a-InGaZnO₄ (cooling rate 3 K/ps), O atom (bonded to 3 In and 1 Zn; 2.94 Å from the defect) at an O vacancy holding two H (charge 0; as two H on metals; the missing O was bonded to 3 In and 1 Zn; nearest metals Zn at 1.9 Å, In at 2.2 Å, In at 2.2 Å, In at 2.3 Å and Ga at 3.1 Å); HSE06 on r2SCAN geometries (remark: such values missed their lab check; a learned potential made the glass); ¹⁷O quadrupole coupling constant (C_Q): 2.16 MHz